HSE gives Pt_Cu in calcium scandium copper selenide (CaScCuSe3) (space group #63) (1 in every 6 substituted) a calculated largest energy gap near the Fermi level of 1.409 eV and a calculated energy gap between occupied and unoccupied states of 0.000 eV.